Simulation summary

reaction Hf(N(CH3)2)2N* → Hf(N(CH3)2)N* + N(CH3)2* on Hf/N-terminated HfN(100) by rev-vdW-DF2 (remark: the saddle has no imaginary mode on a rigid slab; the program warned about an electronic state) => hafnium-nitrogen distance in the activated complex (bond being broken) 3.52 Å, net charge on the adsorbate at the saddle point (Bader partitioning) -1.13 e, ZPE correction to Ea,fwd -0.05 eV